First-principles data

Calculations on the reaction Mn* + 2 Cl* + dmpe(g) → Mn vacancy + MnCl2(dmpe)(g) (dmpe = 1,2-bis(dimethylphosphino)ethane) at a top Mn atom (originally bonded to 5 Cl) on MnCl₂ (101̄4) (1.58 nm² cell) with HSE06-D3(BJ)//r2SCAN+rVV10 (remark: not checked against measurements) yield an overall reaction energy per removed atom of 1.08 eV.
Calculations on one CH4 molecule in a-As₂Se₃ (at one cell's bottleneck, centred 2.14 Å from the nearest atom of the undisturbed glass, closest contact H to As 2.55 Å) with r2SCAN+rVV10 (remark: not checked against measurements; a learned potential made the glass; one of the path's saddles is unconfirmed, so the barrier may be too low; a lower path may be missing) yield a permeation energy barrier ΔE_perm (top of the easiest pathway through the glass, with the free gas as zero) of 0.87 eV, a diffusion barrier (highest point on the lowest-barrier path through the glass, relative to the lowest-energy site) of 1.13 eV and a zero-point energy correction to the permeation barrier of 0.08 eV.